compound, symmetry, case, method, remark, result
wurtzite AlN, P63mc, "defect pair of an yttrium-for-aluminum substitution and interstitial nitrogen (Y_Al–N_i), charge +1, spin 1, about C1 symmetry, nucleus: N with 1 N at 1.25 Å, 2 Al at 1.81 to 2.30 Å and 1 Y at 2.31 Å, part of the defect and with the most spin", DD-PBE0 on HSE06 geometries, -, ¹⁴N isotropic hyperfine coupling constant 14.8 MHz; ¹⁴N dipolar HFCC A_dip (A∥ = A_iso + 2A_dip) -13.1 MHz; e²Qq/h (¹⁴N) -0.65 MHz; local spin population from Voronoi analysis 0.938 electrons
h-BN, P63/mmc, "boron antisite on the nitrogen site (B_N), at the measured lattice, charge -1, spin 1/2, about C3v symmetry, nucleus: N with 3 B at 1.44 to 1.45 Å, 3.27 Å from the atom with the most spin, mean of 3 alike", r2SCAN on HSE06 geometries, in a test radical the isotropic part was over 25% off the all-electron value, ¹⁴N isotropic hyperfine coupling constant 4.57 MHz; ¹⁴N dipolar HFCC A_dip (A∥ = A_iso + 2A_dip) 1.01 MHz
hexagonal GaN, -, "defect pair of a phosphorus-for-nitrogen substitution and beryllium in an interstitial position (P_N–Be_i), charge +1, spin 1/2, about Cs symmetry, nucleus: N with 4 Ga at 1.93 to 1.95 Å, 2.89 Å from the atom with the most spin", r2SCAN on HSE06 geometries, this charge is never the stable one; in a test radical the isotropic part was over 25% off the all-electron value, ¹⁴N isotropic hyperfine coupling constant 49.1 MHz; ¹⁴N dipolar HFCC A_dip (A∥ = A_iso + 2A_dip) 2.97 MHz